DFT results

stannite SnHgCu2Se4 [I-42m]
functional: r²SCAN
formation energy: -0.33 eV/atom

Hg4SSeTe2 [P-42m]
functional: SCAN0
remark: doubtful: the run may have ended in a false, metastable or unconverged electronic or spin state
calculated Eg (direct): 0.461 eV

PbBa2SrTeSe3 [Pm]
functional: r²SCAN
remark: doubtful
directionally averaged hole effective mass (harmonic mean): 0.777 m0

WZrSi [Fmmm]
functional: GGA-PBEsol
density of states within about 0.2 eV of the Fermi energy: 0.682 states/eV per atom
G_Hill: 111.8 GPa
Hill Young's modulus EH: 282.3 GPa
Drude plasma energy ħω_p averaged over directions: 3.643 eV
direction-averaged ρλ: 14.40 10⁻¹⁶ Ω m²
Poisson's ratio (Hill): 0.262

GaLuAg2Se4 [I-4]
functional: r²SCAN
lowest optical-branch frequency at the BZ center (negative for an imaginary mode): 21.52 cm-1

Y2Sc2InN5 [Immm]
functional: PET-OMat-S (machine-learned potential)
lowest optical-branch frequency at the BZ center (negative for an imaginary mode): 83.80 cm-1

Ta2CN [P3m1]
functional: optB88-vdW
V/N: 13.5 A^3/atom

B20 MnSi [P213], +0.75% biaxial strain in the (001) plane
functional: r²SCAN
lowest optical-branch frequency at the BZ center (negative for an imaginary mode): 188.8 cm-1